HfSn₂S₄Se₂ in P3̄m1 by r2SCAN+D3(BJ) => hole effective mass (harmonic mean over directions) 0.508 mₑ, median ħω of optical transitions 5.261 eV
C₂₂H₁₀Cl₄N₂ in P1̄, under an applied pressure of 1.5 GPa by rVV10 (remark: doubtful) => hole effective mass (harmonic mean over directions) 1.804 mₑ